near-interface Si dangling bond (back bonds: 2 Si, 1 O) in Al2O3 on Si(001), 0.6 Å into the Si from interface 2, the lower (001) face of Si against Al2O3, total charge 0, reaction: Si• + HF → Si-F + H; HISS (remark: one path at one site in one model; the released atom ends up bonded, not free; an end point may not be fully relaxed; not checked against measurements); energy of the final state relative to the neutral dangling bond alone and HF in the gas: -0.82 eV